Calculated properties

bare amorphous Al2O3, recoil ejection of Al from the surface, kick along the outward normal to the Al atom, which has 4 Al-O bonds to the surface and lies 1.23 Å below the highest atom, 1.11 nm² cell at 0 K, one trajectory after a recoil of 19.55 eV; r²SCAN molecular dynamics (remark: a learned potential made the glass); height of the Al atom above its initial position at 41.75 fs: 3.56 Å; height of the Al atom above its initial position at 49.37 fs: 4.01 Å; height of the Al atom above its initial position at 59.38 fs: 4.54 Å; height of the Al atom above its initial position at 70.33 fs: 5.07 Å; height of the Al atom above its initial position at 80.11 fs: 5.52 Å